DFT results

compound; symmetry; system; method; remark; result
AgRhS2 (silver rhodium sulfide); P-3m1, trigonal; -; r²SCAN; doubtful; "one-third of the trace of the high-frequency dielectric tensor 19.85; n_avg (long-wavelength limit, mean over directions) 4.455"
intermetallic NiAg5; Cmmm, orthorhombic; (001) biaxial strain, ε = -0.75%; MACE-MPA-0 (machine-learned potential); -; "total energy per atom referenced to zero strain 0.482 meV per atom; half-trace of the in-plane stress tensor (compression negative) -0.627 GPa"
intermetallic CoPtAl2; P2_1, monoclinic; -; TM; doubtful: it includes the strain energy of another functional's geometry; enthalpy of formation -0.7 eV atom⁻¹
CuHfN2 (copper hafnium nitride); P3m1, trigonal; -; r²SCAN; -; average volume per atom 12 Å³ per atom